Simulation summary

* Hg3ZnSeTe3 (Pmm2): HISS average volume per atom 31.4 Å³ per atom
* Hf5VPd4 (Cmmm, no. 65): BLYP (remark: doubtful: it includes the strain energy of another functional's geometry) ΔH_mix relative to V3Pd2 (I4/mmm) and Hf3Pd2 (I4/mmm) -0.735 meV/atom
* BeHg2ZnTe4 (R3m, no. 160): evGW0@r2SCAN calculated E_g^dir 0.900 eV
* Sn3Pb3S2Se4 (C2): r2SCAN meta-GGA (remark: without LO-TO splitting) maximum zone-center phonon frequency (no LO-TO splitting) 196 1/cm
* LaScGe2O7 (C2, no. 5): optB88-vdW electron effective mass 0.50 m0
* CaPdCuGa (R3m, no. 160): DFT (PBEsol) minimum optical phonon frequency ω_min at the Γ point (imaginary modes negative) 83.02 1/cm, phonon-limited in-plane resistivity ρ_ab at 300 K 9.492 μΩ cm, 300 K lattice-scattering resistivity along c 35.28 μΩ cm, λ_ep 0.484, electronic mean free path ℓ at 300 K 8.301 nm
* calcium molybdenum oxide (I41/amd, no. 141): DFT (PBEsol) heat of formation -2.59 eV atom⁻¹; vs measured: CaMoO4 (I41/a): formation enthalpy -372.3 kcal/mol, or -2.691 eV/atom (298 K)
* Mo2Ag2Cu (I4mm, no. 107), at 12 GPa: HSE12s+SOC D(E) averaged from about 0.2 eV below to about 0.2 eV above E_F 0.522 states/eV per atom